Calculated properties

According to GGA-PBEsol, Co2NiPt3Cu6 (space group C2/m) has an alloy formation enthalpy from the R-3m parent compounds CoPtCu2 and NiPtCu2 of 6.257 meV atom⁻¹, a Poisson's ratio (Hill) of 0.326, a longitudinal sound speed in the polycrystalline material of 5.000 km s⁻¹, a vt (polycrystal) of 2.539 km s⁻¹ and a θD from the mean sound velocity of 366.8 K.